Computed values

We ran r2SCAN+rVV10 on the (10-1) monoclinic TiSe3 surface (P21/m) and found that its surface energy is 0.27 J/m².
We ran DFT (r2SCAN) on the (11-22) surface of TiMn2 (P63/mmc) and found that its surface energy is 2.12 J/m².
When the (113) triclinic ZrTi2O6 surface (P1) is calculated with DFT (r2SCAN), the surface energy is 1.18 J/m².
We ran DFT (r2SCAN) on the (110) tetragonal ZrTiAs surface (I4/mmm) and found that its surface energy is 1.82 J/m².
We ran DFT (r2SCAN) on the (010) orthorhombic MnCo5Al6 surface (Cmmm) and found that its surface energy is 2.08 J/m².
We ran r2SCAN+rVV10 on the (100) monoclinic LaAsP4 surface (P21/m) and found that its surface energy is 0.72 J/m².
We ran r2SCAN+D4 on the (0001) surface of TaWSe4 (P-6m2) and found that its surface energy is 0.15 J/m².
We ran r2SCAN+rVV10 on the (110) tetragonal MgCd2Te3 surface (I-4m2) and found that its surface energy is 0.49 J/m².
We ran DFT (r2SCAN) on the (0001) trigonal Pt3SnBi5 surface (P31m) and found that its surface energy is 0.24 J/m².
Experiment gives MgO (Fm-3m) a surface energy of 1.2 J/m² ((100) face, fracture energy, fracture experiments). We ran DFT (r2SCAN) on the (100) cubic MgO surface (Pm-3m) (remark: perhaps lowered by a distortion) and found that its surface energy is 4.12 J/m².
When the (11-20) rhombohedral La3Au4 surface (R-3) is calculated with DFT (r2SCAN), the surface energy is 0.90 J/m².
When the (130) orthorhombic ZrSn2Se4 surface (Pbam) is calculated with r2SCAN+rVV10, the surface energy is 0.23 J/m².